Crystal	Case	Method	Remark	Isotropic ⁷³Ge hyperfine constant [MHz]	Anisotropic ⁷³Ge hyperfine coupling constant b (A∥ = a + 2b) [MHz]
zinc-blende SiGe	Mn at an interstitial site (Mn<sub>i</sub>), an ordered alloy, charge +2, spin 5/2, about Td symmetry, nucleus: Ge with 4 Si at 2.40 to 2.47 Å and 1 Mn at 2.83 Å, 2.83 Å from the atom with the most spin, mean of 6 alike	DD-PBE0 on HSE06 geometries	the isotropic part lacks core polarization	-1.81	-0.58
argutite (GeO<sub>2</sub>)	substitutional vanadium on the Ge site, charge 0, spin 1/2, about D2h symmetry, nucleus: Ge with 6 O at 1.88 to 1.91 Å, 3.43 Å from the atom with the most spin, mean of 4 alike	PBEsol on HSE06 geometries	the isotropic part lacks core polarization	-9.72	-0.28
Ge-I	Sb–vacancy pair (Sb<sub>Ge</sub>–V<sub>Ge</sub>), at the measured lattice, charge -1, spin 1, about C3v symmetry, nucleus: Ge with 4 Ge at 2.45 to 2.48 Å, 4.26 Å from the atom with the most spin, mean of 6 alike	r2SCAN on HSE06 geometries	the ground state is unsure; probably depends on the cell's size; the isotropic part lacks core polarization	-3.26	-1.08